Task: estimate the DFT (r2SCAN) result for BiScO3 (#12).
Answer: Bi 6s orbital occupancy per atom 1.7, occupied Bi 6s band centre relative to the VBM -8.40 eV, Bi 6p orbital occupancy per atom 1.4, occupied Bi 6p band centre relative to the VBM -3.74 eV, Sc 3d orbital occupancy per atom 1.2 and occupied Sc 3d band centre relative to the VBM -3.09 eV